* YZr15O12N13 (space group R3): r2SCAN formation energy from the elements -2.65 eV/atom
* ThP2 (space group Pnma): r2SCAN formation energy from the elements -1.24 eV/atom